formula; system; theory; remark; excess stress per face along the cell's 5.01 Å edge (positive if tensile) [N/m]; excess stress per face perpendicular to the cell's 5.01 Å edge (positive if tensile) [N/m]; magnitude of the shear excess stress per face along the cell's 5.01 Å edge [N/m]
slab model of the orthorhombic Pca21 HfO₂ (101) surface (free-standing, 8 cation layers); polar axis c, with 3 × (O added as a peroxide) on each face per 36 Å² cell; r²SCAN+rVV10; "not checked against measurements; includes the effect of the field from its faces' net charge; it may have no barrier to the lower form; only metastable"; -1.45; 1.30; 0.39